Calculated properties

We ran r2SCAN meta-GGA on a (1 0 0)-oriented CrP$_{2}$ surface (C2/m) (3.5 Å thick) and found that its specific surface energy is 1.37 J/m^2.
When a (1 1 0)-oriented TaNb$_{3}$Ru$_{4}$ surface (P4/mmm) (4.3 Å thick) is calculated with r2SCAN meta-GGA, the specific surface energy is 2.40 J/m^2.
We ran HISS on the (100) surface of In3AsSSe2 (Pmn21) (4.1 Å film) (remark: doubtful: it includes the strain energy of another functional's geometry) and found that its specific surface energy is 0.35 J/m^2.
When a (1 1 1)-oriented Ti$_{6}$In$_{2}$O surface (Fm-3m) (14.3 Å thick) is calculated with SevenNet-l3i5 (machine-learned potential), the specific surface energy is 1.37 J/m^2.
We ran r2SCAN meta-GGA on the (001) surface of Sc2InN3 (P4/nmm) (13.6 Å film) and found that its specific surface energy is 0.96 J/m^2.
When the (110) surface of HfZn8 (I4/mmm) (11.7 Å film) is calculated with optB86b-vdW (remark: doubtful: it includes the strain energy of another functional's geometry), the specific surface energy is 1.14 J/m^2.
When a (10-10)-oriented Y$_{3}$PdIn$_{2}$Al$_{3}$ surface (P-62m) (12.3 Å thick) is calculated with DFT (PBEsol), the specific surface energy is 1.29 J/m^2.
When a (10-10)-oriented MnGe surface (P6/mmm) (7.2 Å thick) is calculated with HSE06 hybrid DFT (remark: doubtful: it includes the strain energy of another functional's geometry), the specific surface energy is 0.74 J/m^2.
We ran r2SCAN meta-GGA on a (0 1 0)-oriented HfFeB$_{4}$ surface (Cmmm) (9.0 Å thick) and found that its specific surface energy is 2.97 J/m^2.
We ran HSEsol on the (010) surface of Hg3SSe2 (Cc) (19.3 Å film) (remark: doubtful: it includes the strain energy of another functional's geometry) and found that its specific surface energy is 0.22 J/m^2.
When a (1 1 0)-oriented IrRhGe$_{4}$ surface (I4$_{1}$/amd) (8.3 Å thick) is calculated with PET-OMAD-S (machine-learned potential), the specific surface energy is 1.08 J/m^2.
When a (1 1 0)-oriented Hg$_{2}$SeTe surface (Pmn2$_{1}$) (4.0 Å thick) is calculated with DFT (PBEsol), the specific surface energy is 0.24 J/m^2.
We ran BEEF-vdW on a (0 1 0)-oriented monoclinic Ba$_{2}$BiSbO$_{6}$ surface (12.0 Å thick) (remark: doubtful: it includes the strain energy of another functional's geometry) and found that its specific surface energy is 0.90 J/m^2.
We ran DFT (PBEsol) on a (1 0 0)-oriented Mg$_{2}$AuGaSe$_{4}$ surface (I-42m) (11.9 Å thick) and found that its specific surface energy is 0.55 J/m^2.
When a (1 0 0)-oriented Au$_{5}$Ag$_{2}$Cu surface (I4/mmm) (10.0 Å thick) is calculated with DFT (PBEsol), the specific surface energy is 1.23 J/m^2.
We ran PET-OMat-S (machine-learned potential) on a (1 1 0)-oriented Pd$_{5}$Ni surface (P4/mmm) (7.7 Å thick) and found that its specific surface energy is 1.57 J/m^2.
We ran r2SCAN meta-GGA on the (101) surface of MnFe2Ni3 (P4/mmm) (4.8 Å film) (remark: doubtful: it includes the strain energy of another functional's geometry) and found that its specific surface energy is 2.28 J/m^2.
When a (10-11)-oriented MgZr$_{2}$ surface (C2/m) (8.2 Å thick) is calculated with EAM (force field), the specific surface energy is 1.25 J/m^2.
When a (1 0 0)-oriented Pd$_{2}$Zn$_{3}$Al$_{2}$ surface (C2/m) (8.7 Å thick) is calculated with DFT-LDA (remark: doubtful: it includes the strain energy of another functional's geometry), the specific surface energy is 1.70 J/m^2.
We ran PET-MAD-S 1.6 (machine-learned potential) on a (1 1 0)-oriented SrCa$_{2}$Au$_{3}$ surface (P4/mmm) (12.9 Å thick) and found that its specific surface energy is 0.66 J/m^2.
We ran DFT-LDA on a (0 0 1)-oriented V$_{5}$Se$_{2}$S$_{2}$ surface (C2/m) (6.4 Å thick) (remark: doubtful: it includes the strain energy of another functional's geometry) and found that its specific surface energy is 1.02 J/m^2.
We ran DFT (PBEsol) on a (1 1 0)-oriented Y$_{8}$RuCu$_{2}$ surface (C2/m) (9.6 Å thick) and found that its specific surface energy is 1.17 J/m^2.
When the (110) surface of Gd2Ge2O7 (C2/m) (5.5 Å film) is calculated with SevenNet-0 (machine-learned potential), the specific surface energy is 0.94 J/m^2.
We ran SOGGA on a (10-10)-oriented Ti$_{3}$Ir$_{2}$Ge$_{3}$ surface (P-62m) (18.3 Å thick) (remark: doubtful: it includes the strain energy of another functional's geometry) and found that its specific surface energy is 2.37 J/m^2.
We ran DFT (PBEsol) on a (1 1 0)-oriented pyrite PdN$_{2}$ surface (Pa-3) (6.9 Å thick) (remark: doubtful: a label or description may not fit the structure that was computed) and found that its specific surface energy is -0.35 J/m^2.
When a (1 1 1)-oriented SrTl$_{3}$ surface (Pm-3m) (8.4 Å thick) is calculated with HSE06 hybrid DFT (remark: doubtful: it includes the strain energy of another functional's geometry), the specific surface energy is 0.42 J/m^2.
When the (11-20) surface of Tl2MnSnCl6 (R-3) (11.1 Å film) is calculated with HSE06 hybrid DFT (remark: not the ground state), the specific surface energy is 0.07 J/m^2.
We ran r²SCAN+SOC on a (0 1 0)-oriented PdTeSe surface (P2$_{1}$/m) (9.8 Å thick) (remark: doubtful: it includes the strain energy of another functional's geometry) and found that its specific surface energy is 0.68 J/m^2.
When a (11-20)-oriented Ba$_{2}$PtCuZn$_{6}$ surface (R-3m) (9.9 Å thick) is calculated with DFT-LDA, the specific surface energy is 1.36 J/m^2.
We ran r2SCAN meta-GGA on a (11-20)-oriented Zr$_{2}$VC surface (P6$_{3}$/mmc) (6.4 Å thick) (remark: doubtful) and found that its specific surface energy is 1.64 J/m^2.
When a (1 0 1)-oriented AuGaSe$_{2}$ surface (I-42m) (10.3 Å thick) is calculated with HSE06 hybrid DFT, the specific surface energy is 0.23 J/m^2.
When a (100) slab of InSeO3F (P21/m, #11) (8.4 Å thin film) is calculated with r2SCAN meta-GGA, the specific surface energy is 0.48 J/m^2.